Simulation summary

compound & case & theory & remark & core-level C 1s binding energy (from the vacuum level of the adsorbate-free surface, calibrated to one measured line) [eV] \\
\hline
amorphous SiO2 with 4.1 OH per nm² & C atom (in a molecule with no bond to the surface; bonded to H, 2 C and Mo; one of 12 alike) of intact adsorbed Mo(C6H6)2, coverage 0.69 per nm² & HSE06 ΔSCF on r2SCAN+rVV10 geometries & its lab check passed, but had no case like this; one small patch, and a learned potential made the glass; the surface is metastable, as it has a lower form & 290.11 \\